Computed values

Crystal & System & Method & Remark & Result \\
\hline
SiO₂(101̄0) (α-quartz) hydroxylated with 7.6 vicinal silanols per nm² & C atom (in C5H16NSi, which has no bond to the surface; bonded to 3 H and Si; C-Si 1.85 Å; one of 2 alike) of reacted SiMe3(NMe2) (turned into C5H16NSi (with H from the slab, with no bond to the surface)), coverage 0.76 per nm² & PBEsol ΔSCF on r²SCAN+rVV10 geometries & not checked against measurements; other products may be lower & core-level C 1s binding-energy shift (relative to C bonded to 3 H and Si in gaseous SiMe3(NMe2)) 0.67 eV \\
hydroxylated monoclinic HfO₂(1̄11) surface (2.3 terminal OH/nm², 2.3 bridging OH/nm²) & C atom (in C8H21HfN2O; bonded to 2 H, N and C; one of 4 alike) of the adsorbed product of the step O-Hf(NEt2)3* + H2O → O-Hf(NEt2)2(OH)* + HNEt2 (earlier: Hf(NEt2)4 binds at O-H and loses NEt2 as HNEt2), coverage 0.76 per nm² & HSE06 ΔSCF on r²SCAN+rVV10 geometries & not checked against measurements; the product may have lower forms & core-level C 1s binding-energy shift (relative to C bonded to 2 H, N and C in gaseous Hf(NEt2)4, a mean over 8 such atoms) 0.05 eV \\